DFT results

NiBeO2 (P4_2/mmc, No. 131) | r²SCAN | magnetic moment per atom: 0.00 μ_B/atom
Ni3Fe3Mn2 (P4/mmm, No. 123) | r²SCAN | incompressibility: 166 GPa
CoNa2F4 (Pbam, No. 55) | r²SCAN | calculated density: 3.59 g/cm^3 | formation energy ΔE_cp relative to the most competing phases: -4 meV per atom | cohesive energy (E_coh): 4.16 eV/atom
BC2As (I-42d, No. 122) | r²SCAN | calculated lowest direct bandgap: 1.47 eV
V3BN (Pnma) | r²SCAN | modulus of rigidity (G): 176 GPa | Young's modulus (Y): 437 GPa
Ir2SnBaO6 (C2/m, No. 12) | HSE | calculated lowest direct bandgap: 3.08 eV
Ta2SnO6 (P-31m, No. 162), (0001) surface | r²SCAN+rVV10 | IP: 5.55 eV
InNi3Y3Sb2 (Imm2, No. 44), (001) surface, nonmagnetic calculation | r²SCAN | surface energy γ: 1.15 J/m2
Al2AgLiS4 (I-4, No. 82) | r²SCAN | ΔE_f: -1.19 eV/atom
BaZn2O3 (Immm), (011) surface | r²SCAN | surface energy γ: 0.81 J/m2
Tm3O4F (C2/m, No. 12), (001) surface | r²SCAN | surface energy γ: 0.42 J/m2
Cd2Si3Se7S (Cm, No. 8) | r²SCAN | incompressibility: 19 GPa